{"compound": "cubic BAs", "system": "iron substituting for boron (FeB), net charge +1 per defect, number density 1 x 10^20/cm^3, scattering by free charge carriers excluded", "method": "PBEsol (partly with r2SCAN force constants) + T-matrix and Boltzmann transport", "remark": "the same calculation in r2SCAN missed its lab check on dopants that give free carriers; from a small supercell, whose images affect the defect strongly", "avg. phonon-defect scattering rate (ΔM only, f = 1.5 THz) [ns⁻¹]": 0.10, "avg. phonon-defect scattering rate (ΔM only, f = 2 THz) [ns⁻¹]": 0.36, "avg. phonon-defect scattering rate (ΔM only, f = 3 THz) [ns⁻¹]": 3.0, "avg. phonon-defect scattering rate (ΔM only, f = 4 THz) [ns⁻¹]": 21, "avg. phonon-defect scattering rate (ΔM only, f = 6 THz) [ns⁻¹]": 13, "avg. phonon-defect scattering rate (ΔM only, f = 8 THz) [ns⁻¹]": 5.5}
{"compound": "4H-SiC", "space_group": "No. 186", "system": "zirconium substituting for carbon (ZrC), polytype 4H, site C(k), defect charge +2, Zr off-site after relaxation, defect density 1e20 cm^-3, scattering by free carriers excluded", "method": "HSE06 (partly with r2SCAN force constants) + T-matrix and Boltzmann transport", "remark": "the same calculation in r2SCAN missed its lab check on dopants that give free carriers; from a small supercell, whose images affect the defect strongly", "avg. phonon-defect scattering rate (ΔM only, f = 2 THz) [ns⁻¹]": 0.69, "avg. phonon-defect scattering rate (ΔM only, f = 3 THz) [ns⁻¹]": 4.8, "avg. phonon-defect scattering rate (ΔM only, f = 4 THz) [ns⁻¹]": 26, "avg. phonon-defect scattering rate (ΔM only, f = 6 THz) [ns⁻¹]": 340, "avg. phonon-defect scattering rate (ΔM only, f = 8 THz) [ns⁻¹]": 96, "avg. phonon-defect scattering rate (ΔM only, f = 12 THz) [ns⁻¹]": 70}
{"compound": "zinc oxide ZnO", "system": "nickel substituting for zinc (NiZn), defect charge +1, spin moment 3 μ_B, concentration 1·10²⁰ cm⁻³, neglecting scattering by free electrons and holes", "method": "PBEsol (partly with r2SCAN force constants) + T-matrix and Boltzmann transport", "remark": "the same calculation in r2SCAN missed its lab check on dopants that give free carriers; leaves out scattering by the defect's spin or reorientation; the longest shear waves are probably too slow", "avg. phonon-defect scattering rate (ΔM only, f = 0.5 THz) [ns⁻¹]": 0.00013, "avg. phonon-defect scattering rate (ΔM only, f = 1 THz) [ns⁻¹]": 0.0020}
{"compound": "zinc-blende GaAs", "space_group": "F-43m", "system": "Si on Ga's site, charge +1, no free-carrier scattering, 1e20 defects/cm³", "method": "r2SCAN + T-matrix and Boltzmann transport", "remark": "this method missed its lab check on dopants that give free carriers", "avg. phonon-defect scattering rate (ΔM only, f = 0.5 THz) [ns⁻¹]": 0.0038, "avg. phonon-defect scattering rate (ΔM only, f = 1 THz) [ns⁻¹]": 0.070, "avg. phonon-defect scattering rate (ΔM only, f = 1.5 THz) [ns⁻¹]": 0.46, "avg. phonon-defect scattering rate (ΔM only, f = 2 THz) [ns⁻¹]": 2.9, "avg. phonon-defect scattering rate (ΔM only, f = 3 THz) [ns⁻¹]": 20, "avg. phonon-defect scattering rate (ΔM only, f = 4 THz) [ns⁻¹]": 4.1}